I transfer from adsorbed SiBr3I to the Mo/Si-terminated tetragonal MoSi2(110) surface to give SiBr3* and I* by RPBE//rev-vdW-DF2 (remark: not checked against measurements) => ΔE of reaction with adsorbates at infinite separation -0.61 eV
cubic Al2Au (Fm-3m), substitutional Ca impurity at the Au site, chemical potentials bounded by the elemental phases or spontaneous vacancy formation, competing compounds not considered by PBEsol on r2SCAN geometries (remark: not checked against measurements) => solution energy of Ca under Au-rich conditions, relative to bulk Ca 3.38 eV, solution energy of Ca under Al-rich conditions, relative to bulk Ca 2.02 eV
reactant complex of the gas-phase abstraction Mo((CH3)3CN)2(N(CH3)2)2 + H → Mo((CH3)3CN)2(CH3NCH2)(N(CH3)2) + H2, in the doublet electronic state by PBE0-D3(BJ)//ωB97X-D3(BJ) (remark: not checked against measurements) => enthalpy relative to the separated reactants at 298 K -3.5 kJ mol⁻¹
6-layer MoS2 in the AbA–BcB–CaC–AbA–CaC–AbA stacking order (bottom to top), stacking listed bottom to top, anions in uppercase by rev-vdW-DF2 (remark: not checked against measurements) => average electrostatic potential at the atoms of layer 2 relative to those of layer 1 (layers numbered from the bottom) -53.1 mV, average electrostatic potential at the atoms of layer 3 relative to those of layer 2 (layers numbered from the bottom) -63.2 mV, average electrostatic potential at the atoms of layer 4 relative to those of layer 3 (layers numbered from the bottom) -61.7 mV, average electrostatic potential at the atoms of layer 5 relative to those of layer 4 (layers numbered from the bottom) 60.3 mV, average electrostatic potential at the atoms of layer 6 relative to those of layer 5 (layers numbered from the bottom) -70.3 mV
rutile SnO2(110) bearing terminal and bridging OH at 4.7 and 4.7 nm⁻² respectively, O atom (in CH3O3S; bonded to S; accepting an H bond from O; one of 2 alike) of the adsorbed product of the step OH* + MeSO3H → O3SMe* + H2O, surface coverage 0.78 nm⁻² by PBEsol ΔSCF on r2SCAN+rVV10 geometries (remark: not checked against measurements; the product may have lower forms) => O 1s binding energy shift relative to O bonded to S in gas-phase methanesulfonic acid -1.53 eV
gaseous GaFCl, name: chlorofluorogallium by G0W0@ωB97X-D3(BJ)//ωB97X-D3(BJ) (remark: not checked against measurements) => vertical ionization energy from occupied level 13 (counted from the HOMO, degenerate levels as one) 35.5 eV
monoclinic HfO2, N–vacancy defect pair (N_{O}–V_{O}), O sites with 3 Hf ligands, mean bond length 2.08 Å, and 3 Hf ligands, mean bond length 2.08 Å, net spin moment 0 μB when the charge is +3 and 1 μB when it is +2, metastable geometry at charge +3 by DD-r2SCAN (remark: a lower electronic state was found; one charge is never the lowest (negative U); the carrier changes its orbital on the way; one vibration describes it poorly; such barriers missed their lab check, and real ones can be far lower) => nonradiative electron capture barrier in the Marcus approximation, charge state +3 before capture 0.34 eV
cubic C (Fd-3m), B–Be defect pair (B_{C}–Be_{C}), charge 0, spin 1/2, about Cs symmetry, nucleus: B with 3 C at 1.53 to 1.54 Å and 1 Be at 2.03 Å, part of the defect, 2.82 Å from the atom with the most spin by r2SCAN on HSE06 geometries (remark: probably depends on the cell's size) => nuclear quadrupole coupling constant of ¹¹B 4.88 MHz, atomic spin population (Voronoi partitioning) 0.000 electrons
MgO, N–Na defect pair (N_{O}–Na_{Mg}), charge -1, spin 1/2, about C4v symmetry, nucleus: Mg with 5 O at 2.09 to 2.14 Å and 1 N at 2.12 Å, 2.12 Å from the atom with the most spin, mean of 4 alike by hybrid DFT (HSE06) (remark: the isotropic part lacks core polarization) => isotropic hyperfine constant a(²⁵Mg) 3.52 MHz, anisotropic ²⁵Mg hyperfine coupling constant b (A∥ = a + 2b) -0.20 MHz
HfZrO4 (Pc), Co on Hf's site, polar orthorhombic phase, Hf and Zr in alternate (001) planes, charge -1, spin 2, about C1 symmetry, nucleus: O with 2 Zr at 2.09 to 2.22 Å, 1 Co at 2.22 Å and 1 Hf at 2.23 Å, 2.22 Å from the atom with the most spin by hybrid DFT (HSE06) => PAW-sphere p spin population of the atom 0.064 electrons
the gas-phase dissociative ionization e⁻ + B(NH2)(NHtBu)2 → B(NH2)(NHtBu)⁺ + NHtBu + 2 e⁻ by ωB97M-V//ωB97X-D3(BJ) (remark: not checked against measurements) => 0 K thermochemical threshold energy 10.15 eV
H-terminated Si(100)-(2×1) (one H per dimer atom), Cl atom (bonded to Mo, and to Si of the surface) of intact adsorbed MoOCl4, surface coverage 0.85 nm⁻² by r2SCAN+rVV10 (remark: partly dissociated, with a bond stretched by over 18%; at best metastable, as a reacted form is lower; a bond of the surface opens) => d_Cl-Mo 2.74 angstrom, Cl–Si(surf) bond length 2.15 angstrom, vertical distance above the highest heavy atom of the adsorbate-free surface 1.9 angstrom